At the r2SCAN level, ordered Ta₀.₅Nb₀.₅N (No. 174) (remark: doubtful: it includes the strain energy of another functional's geometry) shows an enthalpy of formation of -1.4 eV/atom.

According to HSE06, Bi substituting for Ge in HfGeO4 (Cmmm) (1 in 4) has a theoretical widest DOS gap near the Fermi level E_F of 2.043 eV and a theoretical HOMO-LUMO energy gap ΔE_HL of 0.000 eV.

At the rev-vdW-DF2 level, SnSi2Ge3 (Pmn21) shows a theoretical HOMO-LUMO energy gap ΔE_HL of 0.000 eV.

According to PBE+D3(BJ), the (110) surface of zinc-blende HgSe (F-43m) (11.1 Å film) has an ionization potential (IP) of 5.3 eV. In the lab, HgSe (F-43m) shows an ionisation energy of 5.8 eV (photoelectric threshold).

According to PBEsol, the (001) face of vanadium dioxide(R) (slab thickness = 7.0 Å) has a density of states within about 0.2 eV of the Fermi energy of 0.473 states/eV per atom, a spin polarization near E_F of 80.97 % and a maximum local spin moment of 0.679 Bohr magnetons.

At the PBEsol level, the (100) face of NaAu₂CdGe₂ (No. 44) (slab thickness = 6.4 Å) shows an E_surf of 0.8 J m-2.

According to PBEsol, CoNiGeSi (No. 4) has a mean atomic volume of 11 Å3/atom.

According to SCAN, a substitutional Ca impurity at the K site in potassium zirconate (K₂ZrO₃) (No. 62) (1 of 8 replaced) (remark: doubtful: it includes the strain energy of another functional's geometry) has an energy of substitution of 0.0 eV.

According to PBEsol, the (001) surface of Fe3Co2 (I4/mmm) (21.1 Å film) has a density of states within about 0.2 eV of the Fermi energy of 0.865 states/eV per atom, a spin polarization near E_F of -61.61 % and a maximum local spin moment of 2.913 Bohr magnetons.

At the PBEsol level, the (010) surface of WMoSi4 (Cmmm) (11.8 Å film) (remark: doubtful: it includes the strain energy of another functional's geometry) shows an E_surf of 2.7 J m-2.

According to rev-vdW-DF2, germanium carbide (GeC) (No. 44) has a theoretical electronic band gap of 0.0 eV.

At the AM05 level, ordered Cd₀.₇₅Zn₀.₂₅Te (No. 38) shows a mean atomic volume of 33 Å3/atom.

According to PBE, the (010) face of PtPdSe₂S₂ (No. 14) (slab thickness = 5.6 Å) (remark: doubtful: it includes the strain energy of another functional's geometry) has an E_surf of 0.7 J m-2.

According to PBE, the (010) face of tantala (Ta₂O₅) (No. 59) (slab thickness = 19.7 Å) has an ionization potential (IP) of 5.6 eV.

According to revPBE, a neutral P-on-Ga antisite defect (site 2 of 2) in ordered Ga₀.₇₅Al₀.₂₅P (No. 25) (vs. pure elements, 32 atoms/cell) (remark: doubtful: it includes the strain energy of another functional's geometry) has a defect formation enthalpy ΔH_f of 2.8 eV.

At the PBEsol level, YCo₂Ge₂ (No. 139) shows an enthalpy of formation of -0.7 eV/atom.